Calculated properties

- monoclinic Si7C2Ge5 in No. 5, V_C^{0}, 56-atom supercell, referenced to the pure elements: GGA-PBEsol formation enthalpy 1.66 eV
- (100) tetragonal Mg2LaPt2 surface in No. 139, d_slab = 4.1 Å: r²SCAN surface energy σ 1.12 J/m^2
- WMo, (111)-oriented film, thickness ≈ 7 Å: GGA-PBEsol unit cell dimension a 4.445 angstrom, average nearest-neighbour interatomic distance 2.569 angstrom, geometric thickness (center to center of the outermost atoms) 5.839 angstrom
- rhombohedral SrCaNCl in No. 160: PET-OMAD-S (machine-learned potential) bulk modulus B0 55 GPa
- tetragonal MgCd2ZnSe4 in No. 111: r²SCAN theoretical largest eigenvalue gap in the neighborhood of the Fermi level 1.677 eV, theoretical energy separation between the highest filled and lowest empty states 1.677 eV
- orthorhombic In2AlBSb4 in No. 25: LC-ωPBE+SOC theoretical largest eigenvalue gap in the neighborhood of the Fermi level 4.290 eV, theoretical energy separation between the highest filled and lowest empty states 4.290 eV
- (101) tetragonal Ba3Y2O6 surface in No. 139, d_slab = 8.5 Å: vdW-DF3-opt1 E_vac − E_VBM 4.33 eV
- orthorhombic La4PdPt3P2As2O4 in No. 42: MACE-MPA-0 (machine-learned potential) cell volume per atom 18.0 Å3/atom
- trigonal Hf9Zr6PSe20Te9 in No. 157: rev-vdW-DF2 N(E) within ~0.4 eV of EF 0.218 states/eV per atom
- tetragonal AuAlSe2 in No. 122: GGA-PBEsol heat of formation -0.44 eV atom⁻¹
- Sr2Pt2Sn in C2/c, (010) surface, 8.9 Å film: GGA-PBEsol electron work function 3.18 eV
- monoclinic In5NAsP2Sb in No. 6: PET-OMAD-S (machine-learned potential) heat of formation 0.02 eV atom⁻¹